| Formula | Space group | System | Method | Remark | Result |
|---|---|---|---|---|---|
| MgTi$_2$C (11-20) | R-3m | 9.2 Å film | AM05 | doubtful: it includes the strain energy of another functional's geometry | surface formation energy 2.37 J m-2 |
| Ca$_3$Pt$_2$In$_3$ | P31m | Ir-for-Pt substitution, 1 in 6 | mBEEF | doubtful: it includes the strain energy of another functional's geometry | ΔE$_{sub}$ 1.50 eV |
| Hf$_3$Zr$_2$S$_8$Te$_2$ | P-3m1 | - | rVV10 | - | electronic density of states near the Fermi level (within about 0.4 eV) 0.239 states/eV per atom |
| MgCdZnSe3 | P3m1 | (11-20) surface, 4.2 Å film | TASK | - | CBM depth below vacuum 2.36 eV |
| Hg4SSeTe2 | I-42m | - | HISS | - | calculated ε(lowest unoccupied) − ε(highest occupied) 0.119 eV |
| SrMnIrP$_2$ | I-4m2 | - | PBEsol | - | electronic density of states near the Fermi level (within about 0.2 eV) 0.535 states/eV per atom; G$_{VRH}$ 54.91 GPa; Young's modulus (Voigt–Reuss–Hill average) 138.0 GPa; single-crystal elastic constant C11 232.6 GPa; single-crystal elastic constant C12 87.19 GPa; single-crystal elastic constant C13 62.07 GPa |
| Bi$_5$Sb$_7$ | Cm | - | PBEsol | - | calculated ε(lowest unoccupied) − ε(highest occupied) 0.000 eV |
| FePtNi | - | film, in (100) orientation,, about 8 Å thick (on the ordered crystal's own axes), with Co for the outermost Fe | HSE06 | - | calculated band-gap energy 0.00 eV |